Simulation summary

Crystal	System	Functional	Remark	C_Q(¹⁷O) [MHz]
reduced-density amorphous InGaZnO4 (ρ = 5.53 g cm⁻³)	O atom (bonded to 1 In, 1 Ga and 1 Zn; 2.65 Å from the defect) at an O vacancy (charge 0; the missing O was bonded to 1 In and 2 Ga; nearest metals Ga at 1.5 Å, In at 1.7 Å, Ga at 2.5 Å, Zn at 3.3 Å and In at 3.4 Å)	HSE06 on r²SCAN geometries	such values missed their lab check; a learned potential made the glass	5.06